Computed values

| formula | symmetry | theory | result |
|---|---|---|---|
| Ga6Fe6Mn | No. 71 | r²SCAN | DOS at EF 0.33 per eV per atom |
| MnNi6Rh2 | C2/m | r²SCAN | mean Bader atomic volume of manganese 9.9 Å^3; mean Bader atomic volume of nickel 10.9 Å^3; mean Bader atomic volume of rhodium 15.0 Å^3 |
| Al3Au3Y | No. 11 | r²SCAN | V/N 18.7 Å³ per atom |
| Bi2Au4Sr3 | No. 12 | r²SCAN+rVV10 | single-crystal elastic constant C44 23.9 GPa; single-crystal elastic constant C55 30.7 GPa; single-crystal elastic constant C66 21.6 GPa; single-crystal elastic constant C15 -13.4 GPa; single-crystal elastic constant C25 -24.1 GPa; single-crystal elastic constant C35 -13.4 GPa |